First-principles data

| Compound | Space group | System | Method | Workfunction [eV] |
|---|---|---|---|---|
| Hf5GaSn3 | P63/mcm | (10-10) surface | DFT (r2SCAN) | 4.40 |
| Zr5BBi3 (10-10) surface | P6_3/mcm | - | DFT (r2SCAN) | 3.95 |
| Ni2V2NbTa (010) surface | Amm2 | no spin | DFT (r2SCAN) | 4.23 |
| HoPtSb | F-43m | (100) surface | DFT (r2SCAN) | 3.78 |
| Al6CoFe5 (20-1) surface | P2/m | - | DFT (r2SCAN) | 4.64 |
| NbPd6In | P4/mmm | (112) surface | DFT (r2SCAN) | 4.83 |
| NiZrGe2 (113) surface | P4/nmm | no spin | DFT (PBEsol) | 4.14 |
| L10 AuCu (101) surface | - | - | DFT (r2SCAN) | 4.97 |